Calculated properties

We ran r2SCAN-D4//ωB97X-D3(BJ) on the product complex of the gas-phase ligand exchange Pt(MeCp)(CH3)3 + SiCl4 → Pt(MeCp)(CH3)2Cl + SiCl3CH3 (singlet state) (remark: not checked against measurements) and found that its ΔH_298 with respect to the isolated reactants is -29.0 kJ mol⁻¹.

We ran HSE06 on C on Si's site in alpha-Si3N4 (P31c) (on the 6c site with 4 N neighbours at a mean 1.74 Å) and found that its luminescence band width at 300 K for capture of a hole by the defect with charge -1 is 0.78 eV.

We ran HSE06 on r2SCAN geometries on W_Ge-doped rutile-type GeO₂ (P42/mnm) at 6.25% Ge-site occupancy (2.2×10^21 cm^-3) (periodic neutral doping, host r2SCAN lattice, site symmetry 2/m 2/m 2/m, without spin-orbit coupling) (remark: not checked against measurements; another form is close in energy, and other methods may prefer it) and found that its doping-induced valence band edge shift (aligned at the host cores) is -0.025 eV, its Bloch character retained by the valence band edge is 99 %, its fraction of the valence band edge state on tungsten is 0.1 %, its minority-spin VBM minus majority-spin VBM is 0.022 eV, its CBM energy of the doped crystal relative to the pristine CBM, after alignment at the host cores is 0.260 eV and its CBM spectral weight is 92 %.

We ran r²SCAN on a substitutional vanadium impurity at the indium site in ZB InAs (charge-neutral, N↑ − N↓ = 2) (remark: the host's gap nearly or wholly closes in this functional) and found that its spring constant along the V–As axis for each of the 4 nearest As atoms is 5.7 eV/Å².

When an O atom (bonded to 1 In and 2 Ga; 3.68 Å from the defect) at an O vacancy (charge 0; the missing O was bonded to 1 In and 2 Ga; nearest metals In at 1.7 Å, Ga at 1.8 Å, Ga at 2.6 Å, Ga at 3.1 Å and In at 3.8 Å) in amorphous In-Ga-Zn-O (In:Ga:Zn = 3:2:1) is calculated with LAK on r2SCAN geometries (remark: such values missed their lab check; a learned potential made the glass), the nuclear quadrupole coupling constant C_Q of ¹⁷O is 4.79 MHz.

When gaseous Pd(allyl)2 (name: bis(allyl)palladium) is calculated with CCSD(T)//ωB97X-D3(BJ) (remark: not checked against measurements; the ion is at best metastable), the adiabatic electron affinity (AEA) is -0.11 eV and the vertical photodetachment energy of the anion is 0.65 eV.

When the aqueous-phase ligand exchange [Cu(CN)(H₂O)₃] + CN⁻ ⇌ [Cu(CN)₂(H₂O)₂]⁻ + H₂O (ligand, in any protonation state: cyanide) is calculated with ωB97M-V/SMD//B3LYP-D4 with 12 explicit outer waters (remark: this method missed its lab check; the method's mean absolute error on like measurements is 2.5 log units), the log stability constant (log₁₀ K) at 25 °C is 12.0 and the standard reaction free energy ΔG° at 25 °C is -68.7 kJ mol⁻¹.

When the etch step (*Ge)2(*GeF)GeF + H(g) → (*Ge)2GeHF + *GeF• (H• breaking the Ge-Ge dimer bond) on (2×1)-reconstructed Ge(100) surface with each dimer atom capped by a single F (simulation cell of 1.28 nm²) is calculated with HSE06-D3(BJ)//r2SCAN+rVV10 with a ωB97M-V cluster correction (remark: not checked against measurements), the reaction energy ΔE_r (product relative to isolated reactants) is -2.00 eV.

When a vacuum-separated Hf₀.₅Zr₀.₅O₂ (101) slab containing 6 cation planes and constructed from the tetragonal structure (space group P42/nmc) (indexed on a 3.6 × 3.6 × 5.2 Å cell, Hf and Zr in alternate planes, with 2 H2O taken up on each face, doped with 1 Ge for Hf per 45 Å² cell, dopants in the second cation layer at the face with the higher vacuum level before doping) is calculated with r2SCAN on r2SCAN+rVV10 geometries (remark: not checked against measurements), the Ge doping energy ΔE with uptake of GeO₂ (rutile) and release of HfO₂ (monoclinic) is -0.046 eV per Ge.

When the point defect Rh(Al) in TiAl₃ (I4/mmm, tetragonal) (most stable of the symmetry-inequivalent sites) is calculated with r²SCAN (remark: not checked against measurements), the solution energy of Rh relative to bulk Rh and bulk Al is -0.24 eV.

When Fe migration by the vacancy mechanism in HfB2 (P6/mmm) (on Hf's site, paired with a vacancy of Hf) is calculated with optB86b-vdW on r2SCAN geometries (remark: the same calculation in r2SCAN missed its lab check; may not be converged with the cell's size; an upper bound), the Q at fixed vacancy concentration is 4.95 eV.

When the reaction Ni(PF3)4* → Ni(PF3)3* + PF3* on Ni/Si-terminated NiSi(111) precovered with 1.9 PF3 per nm² (1.54 nm² cell) is calculated with RPBE//rev-vdW-DF2 (remark: the clean surface was searched harder than the layer), the ΔE_TS relative to the clean surface (gas-phase reference for both) is 0.56 eV.

We ran optB88-vdW on rev-vdW-DF2 geometries on an ordered monolayer of the alcohol C8H18O (R-OH → RO* + H*, R = octyl, H* on a surface anion) on uncoated GaN(101̄0) substrate (molecular coverage 3.04 nm⁻², 1 per periodic cell) (remark: this kind of calculation missed its lab check; such changes were mostly too negative) and found that its work function change upon coating (vacuum level shift, no band bending) is -0.05 eV.

We ran harmonic transition-state theory on rev-vdW-DF2 on the reaction SiH3CH3* → SiH2CH3* + H* on Si-terminated IrSi(011) (axes b < a < c) precovered with 8.9 CH3 per nm² (1.57 nm² cell) (remark: this method missed its lab check on clean surfaces' barriers; the layer has a lower arrangement that the search missed; counts from the reactant's rearranged layer; the top may be too high, as its layer is in a higher form than the reactant's) and found that its log10 of the reverse reaction rate per site in s⁻¹ at unit coverages and 300 °C is -11.6 and its log10 of the unblocked reaction probability per gas-surface encounter at 300 °C (no blocking by the layer) is -19.8.

When the point defect Be(Si) in β-SiC (total spin moment of 1 μB in the -1 charge state and 0 μB in the -2 charge state) is calculated with HISS, the configuration-coordinate difference ΔQ between the q = -1 and q = -2 equilibrium geometries is 1.32 amu^½ Å and the maximum atomic displacement between charge states -1 and -2 is 0.29 angstrom.

When the reaction Ta((CH3)3CN)(N(CH3)2)2(NH2)* → Ta((CH3)3CN)(N(CH3)2)2(NH)* + H* on N-terminated ε-TaN(10-11) is calculated with optB88-vdW//rev-vdW-DF2 (remark: this method puts whole depositions too far uphill), the ΔE_r (each adsorbed species calculated separately) is -0.61 eV.

When interfacial P in a coherent heterostructure of Cu(111) and two h-BN layers (areal solute density 1/0.66 nm⁻², commensurate 1:1 surface cells, θ = 0°, ε(BN) = 0.7%, 0.7%) is calculated with r2SCAN+rVV10 (remark: the same calculation in r2SCAN missed its lab check; an idealized interface, with no sites tried inside the BN), the change in ideal work of separation per segregant atom, Rice-Wang thermodynamic model, segregant on the Cu fracture surface (negative if embrittling) is -0.01 eV and the change in ideal work of separation per area, solute remaining on the Cu surface is 0.00 J m-2.

We ran HSE06 on an added Si atom (bonded to 3 N at 1.69 to 1.72 Å; 1.3 Å into the GaN from the interface at the Ga face (0001) of GaN) at a Ga dangling bond (backed by three N) with Si in place of the Ga (charge +2; 1.3 Å into the GaN from the interface at the Ga face (0001) of GaN) in a stack of SiO2 on the polar faces of GaN (remark: one small model of the interface) and found that its IAO atomic charge of silicon in the electronic ground state is 1.49 e.

When a surface Ti atom (bonded to 5 N, and to N of the adsorbate; 0.3 Å above the adsorbate-free surface's top heavy atom) beside the adsorbed product of the step SiH3* → SiH2* + H* (earlier: SiH3(NiPr2) dissociates at its bond to NiPr2) on bare TiN(100) (coverage 0.86 per nm²) is calculated with PBEsol ΔSCF on r2SCAN+rVV10 geometries (remark: its lab check passed, but had no case like this; its calibration, in a metal, may not carry over; the product may have lower forms), the E_B(Ti 2p3/2) (E_F = 0, calibrated to one experimental line) is 455.21 eV.

We ran r²SCAN on an In atom (neighbours O at 2.07, 2.14 and 2.14 Å; nearest metal In at 3.11 Å; 2.99 Å from the defect) with the most spin in its sphere at an O vacancy holding one H (charge 0; as H on metal; the missing O was bonded to 2 In and 1 Ga; nearest metals Ga at 1.8 Å, In at 2.3 Å, Zn at 2.9 Å, In at 3.0 Å and Ga at 3.1 Å) in amorphous InGaZnO₄ with a low mass density of 4.75 g cm⁻³ (remark: a learned potential made the glass; this form is never the stable one in HSE06) and found that its integrated s spin density within the atom's PAW sphere is 0.229 electrons, its p-electron spin moment of the atom within its PAW sphere is 0.090 electrons and its d-orbital spin population in the atom's PAW sphere is 0.000 electrons.

We ran harmonic transition-state theory on rev-vdW-DF2 on the reaction H2O* → OH* + H* on Mo(321) precovered with 2.4 (Cp) per nm² (1.67 nm² cell) (remark: this method missed its lab check on clean surfaces' barriers; the layer rearranges into a lower form than its reference; the layer has a lower arrangement that the search missed) and found that its log10 of the reverse reaction rate per site in s⁻¹ at unit coverages and 300 °C is -3.9.

When an H atom (neighbours In at 1.94 Å (which has 5 O), In at 1.99 Å (5 O); nearest O at 2.60 and 2.74 Å) at interstitial H (charge -1; as H on metal; nearest metals In at 1.9 Å, In at 2.0 Å, In at 2.9 Å, In at 3.1 Å and In at 3.3 Å) in amorphous indium-zinc oxide (5:1 In:Zn) is calculated with HSE06 on r2SCAN geometries (remark: such values missed their lab check, which had only other elements; a learned potential made the glass; usually not the lowest form at this charge; includes a lasting rearrangement of the glass), the NQCC C_Q for ²H is 0.045 MHz and the quadrupolar asymmetry parameter η_Q is 0.31.

We ran HSE06 on r2SCAN+rVV10 geometries on polar orthorhombic (Pca21) HfO₂ with Sc on 6.25% of the cation sites and compensating vacancies on 1.56% of the O sites ((111) film, +3% biaxial strain, Hf₃₀Sc₂O₆₃ SQS cell, homogeneous polarization switching via Pbcm with O crossing the cation planes) (remark: not checked against measurements) and found that its ferroelectric switching energy barrier is 208.6 meV per formula unit.

We ran r²SCAN on a nearest-neighbor Si(Zr)–F(O) pair in monoclinic ZrO₂ (P2₁/c, monoclinic) (charge +1, at a 3-fold site of O, C1 symmetry, atom: the defect's F, with 2 Zr, 2 O and 1 Si as neighbours) and found that its on-site IFC along the stiffest principal axis (rest of the lattice fixed) is 9.03 eV/Å², its on-site force constant along the intermediate principal axis (all other atoms fixed) is 7.98 eV/Å² and its self-force constant along the softest principal axis with the rest of the lattice frozen is 2.80 eV/Å².

When the reaction TiCpCl3* → TiCl3* + (Cp)* on Si-terminated C54-TiSi2(111) precovered with 7.3 CH3 per nm² (in-plane cell area 1.36 nm²) is calculated with harmonic transition-state theory on optB88-vdW//rev-vdW-DF2 (remark: the same calculation in rev-vdW-DF2 missed its lab check on clean surfaces' barriers; the surface itself rearranges; the layer rearranges into a lower form than its reference; counts from the reactant's rearranged layer; the top may be too high, as its layer is in a higher form than the reactant's; may include a further rebuilding of the surface; only an estimate, as no saddle converged; may be too fast, as any rise to the separated fragments isn't counted), the 200 °C forward rate constant, log10(k/s⁻¹) is -17.9, the 300 °C forward rate constant, log10(k/s⁻¹) is -12.1 and the 400 °C forward rate constant, log10(k/s⁻¹) is -8.1.

When a Si atom (bonded to 3 C and Cl) of intact adsorbed SiMe3Cl on bare Cu2O(111) (coverage 0.81 per nm²) is calculated with r2SCAN on r2SCAN+rVV10 geometries (remark: another termination may be more stable; the surface is metastable, as it has a lower form; includes a rearrangement of the slab; at best metastable, as a reacted form is lower; less sure, as electrons probably drifted into a level that the hole pulls down), the final-state partial charge on Si from Bader analysis, including the charge of the core hole is 1.80 e and the change in adsorbate Bader electron population from the ground state to the core-hole state (overestimates electron transfer) is 0.22.

When diffusion of Ru along the coincidence interface between Cu(111) and Ti-terminated TiN(111) (4:3 supercell match, relative rotation 30°, with the strain (-2.4% and -2.4%) applied to TiN) is calculated with RPBE (remark: the same calculation in r2SCAN missed its lab check; an idealized interface; may depend on the cell's width), the minimum activation energy over directions, referenced to bulk diffusion is -0.61 eV and the difference between grain-boundary and bulk activation energies plus segregation energy (lowest-barrier direction) is -1.52 eV.

When the reaction of Hf(CH₃O)₃F with HF to form Hf(CH₃O)₂F₂ and CH₃OH in the gas phase is calculated with ωB97M-V//ωB97X-D3(BJ) (remark: this method missed its lab check on transition metals' reaction enthalpies), the Δ_rH(298 K) is -43.7 kJ mol⁻¹, the Gibbs free energy change for the reaction at 100 °C and 1 bar is -50.9 kJ mol⁻¹, the Gibbs free energy change for the reaction at 200 °C and 1 bar is -53.8 kJ mol⁻¹, the Gibbs free energy change for the reaction at 300 °C and 1 bar is -56.7 kJ mol⁻¹ and the Gibbs free energy change for the reaction at 400 °C and 1 bar is -59.7 kJ mol⁻¹.

We ran HSE06 on a nearest-neighbor Sc(Hf)–Sc(Hf) pair in monoclinic HfO₂ (P2₁/c, monoclinic) (lowest-energy configuration for each charge state) (remark: the pair may not be bound; not checked against measurements) and found that its lowest eigenvalue of the elastic dipole tensor in charge state -2, with the Fermi level at the VBM (positive for lattice expansion) is -2.1 eV, its intermediate principal value of the elastic dipole tensor (positive = expansive) for charge state -2, Fermi level at the VBM is -1.4 eV and its elastic dipole tensor, max. principal value (q = -2, E_F at VBM, > 0 for expansion) is 7.6 eV.

We ran r²SCAN on layered hexagonal GaN alloyed with Mg and W (37.5% and 12.5% of the cation sublattice, respectively), flat layers imposed (relaxed lattice parameters and positions (zero stress), one Ga₂₄Mg₁₈W₆N₄₈ SQS, no configurational averaging) (remark: not checked against measurements; an electronic state is unsure) and found that its lattice parameter a is 3.448 angstrom and its cell length c is 4.529 angstrom.

When a Ga atom (bonded to 4 O and 1 H; to 4 O without the defect; 1.81 Å from the defect) at interstitial H (charge -1; as H on metal; nearest metals In at 1.7 Å, Ga at 1.8 Å, Ga at 2.5 Å, Zn at 3.1 Å and Ga at 3.4 Å) in amorphous In-Ga-Zn-O (In:Ga:Zn = 1:2:1) is calculated with LAK on r2SCAN geometries (remark: such values missed their lab check; a learned potential made the glass; usually not the lowest form at this charge; includes a lasting rearrangement of the glass), the ⁷¹Ga quadrupolar coupling constant C_Q is 18.3 MHz.

We ran TASK on nitrogen vacancy near the Si₃N₄/GaN(11̄00) interface (5.2 Å from interface 2 in a-Si₃N₄, coordinated by 3 Si) (remark: one site in one model; its rebonding leaves an atom further out short of a bond; the same calculation in HSE06 missed its lab check) and found that its effective correlation energy U_eff at charge state +2 is -0.55 eV and its effective correlation energy U_eff at charge state +1 is 1.87 eV.